compound & symmetry & case & method & shortest interatomic distance from Cd in the bulk crystal (charge state 0) [Å] & Lowdin charge of Cd, bulk defect in charge state 0 [e] & bulk defect relaxation volume (q = 0) [Å^3] \\
\hline
cubic zinc telluride (ZnTe) & F-43m, cubic & cadmium on the zinc site at the undissociated screw dislocation, 1/2⟨110⟩ Burgers vector, ⟨110⟩ line direction, most stable core configuration found, defect spacing 17.3 Å along the line & r²SCAN & 2.79 & 1.19 & 12.2 \\